DFT results

Zr3PdPt2Zn2In (Amm2) was studied in DFT-r2SCAN, where its ratio of absorption cross-section to particle volume for a small sphere suspended in water at wavelengths of 400 to 700 nm equals 14 μm²/μm³ and its ratio of absorption cross-section to particle volume for a small sphere suspended in water at wavelengths of 700 to 1350 nm equals 5.0 μm²/μm³. Within DFT-r2SCAN, Ag2RuLa3 (Immm, No. 71) is found to have a ratio of absorption cross-section to particle volume for a small sphere suspended in water at wavelengths of 400 to 700 nm of 17 μm²/μm³ and a ratio of absorption cross-section to particle volume for a small sphere suspended in water at wavelengths of 700 to 1350 nm of 5.5 μm²/μm³. AlInRh2 (P4/mmm, No. 123) was studied in DFT-r2SCAN, where its ratio of absorption cross-section to particle volume for a small sphere suspended in water at wavelengths of 400 to 700 nm equals 18 μm²/μm³ and its ratio of absorption cross-section to particle volume for a small sphere suspended in water at wavelengths of 700 to 1350 nm equals 6.5 μm²/μm³. Within DFT-r2SCAN, Sn2Sc2Y2O (I4/mmm, No. 139) is found to have a ratio of absorption cross-section to particle volume for a small sphere suspended in water at wavelengths of 400 to 700 nm of 17 μm²/μm³ and a ratio of absorption cross-section to particle volume for a small sphere suspended in water at wavelengths of 700 to 1350 nm of 6.3 μm²/μm³. Within DFT-r2SCAN, MgY2Se3 (I4/mmm, No. 139) is found to have a ratio of absorption cross-section to particle volume for a small sphere suspended in water at wavelengths of 400 to 700 nm of 22 μm²/μm³ and a ratio of absorption cross-section to particle volume for a small sphere suspended in water at wavelengths of 700 to 1350 nm of 12 μm²/μm³. Within DFT-r2SCAN, TlPtFr (C2/m, No. 12) is found to have a ratio of absorption cross-section to particle volume for a small sphere suspended in water at wavelengths of 400 to 700 nm of 17 μm²/μm³ and a ratio of absorption cross-section to particle volume for a small sphere suspended in water at wavelengths of 700 to 1350 nm of 6.0 μm²/μm³. ScMgPd (P-62m) was studied in DFT-r2SCAN, where its ratio of absorption cross-section to particle volume for a small sphere suspended in water at wavelengths of 400 to 700 nm equals 26 μm²/μm³ and its ratio of absorption cross-section to particle volume for a small sphere suspended in water at wavelengths of 700 to 1350 nm equals 5.2 μm²/μm³. IrPtGe2 (Pmn21) was studied in DFT-r2SCAN, where its ratio of absorption cross-section to particle volume for a small sphere suspended in water at wavelengths of 400 to 700 nm equals 9.1 μm²/μm³ and its ratio of absorption cross-section to particle volume for a small sphere suspended in water at wavelengths of 700 to 1350 nm equals 3.0 μm²/μm³.